DFT results

- Mn3Ir4 (space group I4/mmm): MACE-MPA-0 (machine-learned potential) G_VRH 130.9 GPa, modulus of elasticity (Hill average) 319.9 GPa, elastic stiffness coefficient c11 409.5 GPa, elastic stiffness coefficient c12 54.40 GPa, elastic stiffness coefficient c13 129.9 GPa, elastic stiffness coefficient c33 284.8 GPa
- trigonal Ni-Pd-In compound Ni₂PdIn₂ (space group P3m1): PET-OMat-S (machine-learned potential) G_VRH 31.11 GPa, modulus of elasticity (Hill average) 85.02 GPa, elastic stiffness coefficient c11 148.3 GPa, elastic stiffness coefficient c12 103.7 GPa, elastic stiffness coefficient c13 63.15 GPa, elastic stiffness coefficient c33 197.3 GPa
- tetragonal cesium gold carbide (CsAuC₂) (space group P4₂/mmc): PET-OMat-S+D3(BJ) (machine-learned potential) G_VRH 11.65 GPa, modulus of elasticity (Hill average) 30.41 GPa, elastic stiffness coefficient c11 164.1 GPa, elastic stiffness coefficient c12 3.54 GPa, elastic stiffness coefficient c13 4.41 GPa, elastic stiffness coefficient c33 11.99 GPa
- rhombohedral ordered In₀.₅Ga₀.₅As₀.₂₅Sb₀.₇₅ (space group R-3m): SevenNet-0 (machine-learned potential) G_VRH 16.72 GPa, modulus of elasticity (Hill average) 45.13 GPa, elastic stiffness coefficient c11 71.67 GPa, elastic stiffness coefficient c12 37.32 GPa, elastic stiffness coefficient c13 42.52 GPa, elastic stiffness coefficient c33 61.81 GPa
- rhombohedral ordered Y₂Hf₀.₅Zr₁.₅O₇ (space group R-3m): SevenNet-0+D3(BJ) (machine-learned potential) G_VRH 83.81 GPa, modulus of elasticity (Hill average) 216.0 GPa, elastic stiffness coefficient c11 275.1 GPa, elastic stiffness coefficient c12 111.8 GPa, elastic stiffness coefficient c13 119.7 GPa, elastic stiffness coefficient c33 282.7 GPa
- trigonal ordered AlTe₀.₅Se₀.₅ (space group P3m1): r2SCAN+D3(BJ) G_VRH 17.01 GPa, modulus of elasticity (Hill average) 42.26 GPa, elastic stiffness coefficient c11 87.27 GPa, elastic stiffness coefficient c12 23.29 GPa, elastic stiffness coefficient c13 8.75 GPa
- tetragonal Sc-Ni-Ga compound Sc₂NiGa (space group P4/mmm): MACE-MPA-0 (machine-learned potential) G_VRH 41.96 GPa, modulus of elasticity (Hill average) 108.0 GPa, elastic stiffness coefficient c11 130.8 GPa, elastic stiffness coefficient c12 64.07 GPa, elastic stiffness coefficient c13 64.21 GPa, elastic stiffness coefficient c33 113.1 GPa
- tetragonal Ta-Pt-Ni compound TaPt₂Ni (space group I-4m2): MACE-MPA-0 (machine-learned potential) G_VRH 103.0 GPa, modulus of elasticity (Hill average) 274.0 GPa, ΔE relative to Pmmn 64.86 meV/atom, Poisson's ratio ν_H in the Hill approximation 0.329, isotropic aggregate V_P 4.803 km s⁻¹, transverse wave speed c_T in a polycrystalline solid 2.423 km s⁻¹